Calculated properties

Task: estimate the HSE06 result for a slab model of the (111) surface of Rb2ZrBr6 (roughly 12 angstroms thick, using the ordered phase's crystallographic axes, outermost rubidium atoms replaced by thallium).
Answer: calculated band gap 3.86 eV

Q: What does BLYP give for tetragonal LaIr2Ga2 (space group P4/nmm, No. 129)?
A: The density of states within about 0.2 eV of the Fermi energy is 0.462 states/eV per atom.

Q: What does PBEsol give for V_In^0 (next to 1 Ag, 12 Cu and 3 In) in monoclinic AgCu8In3 (space group Cm, No. 8) (periodic cell with 36 atoms)?
A: The density of states within about 0.4 eV of the Fermi energy is 0.361 states/eV per atom.

Task: estimate the GW (G0W0@r²SCAN) result for an isolated sheet of orthorhombic ScSeCl (space group Pmmn, No. 59) (thickness 1 layer).
Answer: calculated minimum vertical band gap 3.653 eV

Q: What does PBEsol give for the (110) surface of pyrite-type MgTe2 (space group Pa-3) (5.0 Å film)?
A: The CBM depth below vacuum is 3.94 eV.

Task: estimate the B3PW91 result for 3R-WS2 (space group R3m).
Answer: calculated band gap 2.01 eV
When it is measured, the optical gap is 2.07 eV (3R).

Task: estimate the HSE06 result for O_i^0 in monoclinic La4GeP2Se (space group P2/m, No. 10) (periodic cell with 32 atoms).
Answer: density of states within about 0.4 eV of the Fermi energy 0.178 states/eV per atom

Q: What does r2SCAN give for a tetragonal BeZnTe2(110) slab (space group I-42d, No. 122) (10.3 Å thick film)?
A: The CBM depth below vacuum is 3.32 eV.

Task: estimate the PBEsol result for Si_Ni^0 (next to 5 Si and 3 V) in rhombohedral VNi2Si3 (space group R3m, No. 160) (24-atom host supercell, chemical potentials taken from the elemental phases).
Answer: ΔEf 1.85 eV

Q: What does BEEF-vdW give for the (110) surface of Co4PdAl5 (space group P4/mmm) (6.0 Å film) (remark: doubtful: it includes the strain energy of another functional's geometry)?
A: The surface energy is 2.09 J/m^2.

Task: estimate the WC result for the (100) surface of Y2RhAl4Ge2 (space group I4/mmm) (4.2 Å film).
Answer: work function 3.61 eV

Task: estimate the r²SCAN+rVV10 result for trigonal Co6PdNi (space group P3m1, No. 156).
Answer: density of states within about 0.4 eV of the Fermi energy 0.827 states/eV per atom, spin polarisation in the vicinity of the Fermi level -66.68 % and largest local magnetic moment (spin contribution) 2.041 μB

Task: estimate the r²SCAN+SOC result for the (11-20) surface of Mg2CdZnTe4 (space group R3m) (9.0 Å film) (remark: doubtful: it includes the strain energy of another functional's geometry).
Answer: surface energy 0.31 J/m^2

Q: What does r2SCAN give for the (11-20) surface of SrAgCu (space group P-6m2) (6.7 Å film)?
A: The surface energy is 0.81 J/m^2.

Task: estimate the HISS result for orthorhombic ScMo2Al2In2 (space group Imm2, No. 44).
Answer: bulk modulus B 142 GPa

Q: What does SCAN+rVV10 give for a neutral Pd-on-In antisite in Mg3Rh2PdIn3 (space group P-62m) (27-atom cell, from the pure elements) (remark: doubtful: it includes the strain energy of another functional's geometry)?
A: The ΔEf is 0.45 eV.